First-principles data

Q: What does r²SCAN+rVV10 give for the reaction O-H* + Hf(NMe2)4 → O-Hf(NMe2)3* + HNMe2 (Hf(NMe2)4 = tetrakis(dimethylamido)hafnium) at a full inhibitor layer of isopropanol (bound by iPrOH + OH* → C3H7O* + H2O; 5.0 per nm²), less one molecule per cell, on amorphous HfO2 with 6.7 OH per nm² (1.19 nm² cell) (remark: one patch of a glass that a learned potential made)?
A: The transition-state Bader charge of the reacting O atom is -1.32 e, the transition-state Bader charge of the reacting H atom is 0.55 e, the transition-state Bader charge of the reacting Hf atom is 2.48 e and the transition-state Bader charge of the reacting N atom is -1.25 e.